DFT results

According to DFT-r2SCAN, an O atom (bonded to 3 Ga; 3.21 Å from the defect) at an O vacancy (charge 0; the missing O was bonded to 1 In, 1 Ga and 1 Zn; nearest metals Ga at 1.5 Å, In at 1.9 Å, Zn at 3.0 Å, Zn at 3.4 Å and Zn at 3.7 Å) in low-density a-InGaZnO4 (ρ = 5.24 g/cm³) (remark: not checked against measurements; a learned potential made the glass; with the core hole its sign may differ) has an initial-state O 1s core-level binding energy shift relative to the O average in the defect-free film of 0.27 eV and an initial-state chemical shift of the O 1s XPS binding energy from the same atom's defect-free value of 0.02 eV. At the transition-state theory on optB88-vdW//r2SCAN+rVV10 level, the reaction O-H* + Ru(dmbd)(CO)3 → O-Ru(CO)3(dmbd·H)* (Ru(dmbd)(CO)3 = tricarbonyl(2,3-dimethylbutadiene)ruthenium) at a full inhibitor layer of bis(dimethylamino)dimethylsilane (bound by SiMe2(NMe2)2 + H* → SiC4H12N* + C2H7N; 2.1 per nm²) on amorphous SiO2 with 4.1 OH per 100 Å² of surface (1.45 nm² supercell, gas pressure 10 Pa) (remark: not checked against measurements; one patch of a glass that a learned potential made; the slab has a lower form; with estimated vibrations) shows a log10 of the first-order rate constant for reaction of the adsorbed species, in s⁻¹, at 250 °C of -15.3.